First-principles data

Task: estimate the PET-OMat-S (machine-learned potential) result for IrCo3Ag3Cu in P-4m2.
Answer: volume 14.0 Å³/atom

Q: What does LDA give for orthorhombic carbon ditelluride in Pbcn, #60 (-0.8% biaxial strain parallel to (001)) (remark: doubtful)?
A: The electron effective mass is 0.64 m_e.

Q: What does r2SCAN give for Pb4CdS2Te3 in Cm (at 2 GPa)?
A: The calculated smallest direct gap is 0.930 eV.

Task: estimate the PBEsol result for Pd2AuIn in P4/mmm.
Answer: bulk modulus 168 GPa

Task: estimate the TASK result for tetragonal BaFLuTe₂ in P4/mmm, #123.
Answer: electron effective mass 0.29 m_e

Task: estimate the r2SCAN result for trigonal As₂BaZn₂ in P3̄m1, #164 (-2% biaxial strain parallel to (0001)).
Answer: strain normal to the (0001) plane 1.052 %

When Cu2SiTe3 (phase not stated) is measured, the density is 5.47 g/cm³.
Task: estimate the PBEsol result for monoclinic Cu₂SiTe₃ in Cm, #8.
Answer: lattice constant a 7.297 Å, lattice constant b 12.49 Å, lattice constant c 7.162 Å, density 5.817 g/cm³, mean distance to the nearest neighbour 2.513 Å and β of the conventional cell 109.8 °

Task: estimate the r2SCAN+D3(BJ) result for triclinic C₆H₆N₄O₂ in P1̄, #2 (+1.5% biaxial strain parallel to (001)) (remark: doubtful).
Answer: electron effective mass 3.03 m_e

Task: estimate the r2SCAN result for a 2D sheet of MoS₆Ti₂.
Answer: work function 6.08 eV

Q: What does PET-OMat-S+D3(BJ) (machine-learned potential) give for C4H10N2S4 in P21/c?
A: The volume is 11.7 Å³/atom.

Q: What does SevenNet-l3i5 (machine-learned potential) give for hexagonal C₂SeSnZr₄ in P6̄m2, #187?
A: The lowest optical phonon at the zone centre (negative if imaginary) is 66.52 cm⁻¹.

Q: What does PET-OMat-S (machine-learned potential) give for orthorhombic Ca₂CoPdZn in Imm2, #44?
A: The shear modulus (Hill average) is 25.51 GPa, the Young's modulus (Hill average) is 67.09 GPa, the Poisson's ratio (Hill average) is 0.315, the longitudinal speed of sound in a polycrystal is 4.322 km/s, the transverse speed of sound in a polycrystal is 2.245 km/s and the elastic Debye temperature is 273.8 K.